{"compound": "cation-deficient wurtzite ZnO with 2.08% of cation sites vacant to compensate In on 4.17% of cation sites", "system": "zero external stress, random alloy modelled by one Zn45In2O48 SQS", "method": "LDA", "remark": "not checked against measurements", "a-axis lattice constant [Å]": 3.207, "c-axis lattice constant [Å]": 5.137}
{"compound": "wurtzite-structure ZnO with 50% of its cation sites occupied by Ca", "system": "zero external stress, random alloy modelled by one Zn24Ca24O48 SQS", "method": "PBEsol", "remark": "not checked against measurements", "a-axis lattice constant [Å]": 3.594, "c-axis lattice constant [Å]": 4.980}
{"compound": "cation-deficient wurtzite ZnO with 4.17% of cation sites vacant to compensate Ge on 4.17% of cation sites", "system": "zero external stress, random alloy modelled by one Zn44Ge2O48 SQS", "method": "HSE06", "remark": "not checked against measurements", "a-axis lattice constant [Å]": 3.252, "c-axis lattice constant [Å]": 5.218}
{"compound": "wurtzite AlN co-doped with Ca (16.7% of cation sites) and V (8.33% of cation sites)", "system": "zero external stress, random alloy modelled by one Al36Ca8V4N48 SQS", "method": "LDA", "remark": "not checked against measurements", "a-axis lattice constant [Å]": 3.198, "c-axis lattice constant [Å]": 5.047}
{"compound": "LuGa3", "space_group": "Pm-3m", "method": "r2SCAN", "cell parameter a [Å]": 4.1624, "experiment": "a = 4.19 Å (Cu3Au type)"}
{"compound": "layered hexagonal (held flat) Al0.67Sc0.33N with La on 8.33% of the cation sites", "system": "stress-free, one quasi-random Al28Sc16La4N48 cell", "method": "r2SCAN", "remark": "not checked against measurements", "a-axis lattice constant [Å]": 3.536, "c-axis lattice constant [Å]": 4.399}
{"compound": "wurtzite AlN with Zn on 25% of the cation sites and Ti on 25% of the cation sites", "system": "stress-free, one quasi-random Al24Zn12Ti12N48 cell", "method": "r2SCAN+rVV10", "remark": "not checked against measurements", "a-axis lattice constant [Å]": 3.191, "c-axis lattice constant [Å]": 5.061}
{"compound": "wurtzite-structure ZnO with 16.7% of its cation sites occupied by Sr", "system": "zero external stress, random alloy modelled by one Zn40Sr8O48 SQS", "method": "PBEsol", "remark": "not checked against measurements", "a-axis lattice constant [Å]": 3.346, "c-axis lattice constant [Å]": 5.307}
{"compound": "wurtzite AlN alloyed with Mg at 8.33% of the metal sites and O at 8.33% of the non-metal sites", "system": "zero external stress, random alloy modelled by one Al44Mg4N44O4 SQS", "method": "LDA", "remark": "not checked against measurements", "a-axis lattice constant [Å]": 3.104, "c-axis lattice constant [Å]": 4.951}
{"compound": "zinc blende GaN with Mg on 8.33% of the cation sites and Hf on 8.33% of the cation sites", "system": "stress-free, one quasi-random Ga40Mg4Hf4N48 cell", "method": "LDA", "remark": "not checked against measurements", "a-axis lattice constant [Å]": 4.509}
{"compound": "perovskite compound BaZrO3", "system": "(111) layer biaxially strained by 0%, C2/c space group, pseudocubic axes a, b, c sorted from shortest to longest", "method": "LDA", "remark": "not checked against measurements; its symmetry isn't settled", "a-axis lattice constant [Å]": 4.140, "cell parameter along the b axis [Å]": 4.140, "c lattice parameter [Å]": 4.159, "formula unit volume Vfu [Å³]": 71.29, "mean interoctahedral B–X–B bond angle [deg]": 171.1, "largest absolute difference between a cell angle and 90° [deg]": 0.2}
{"compound": "zinc blende AlN with Nd on 16.7% of the cation sites", "system": "stress-free, one quasi-random Al40Nd8N48 cell", "method": "r2SCAN", "remark": "not checked against measurements", "a-axis lattice constant [Å]": 4.547}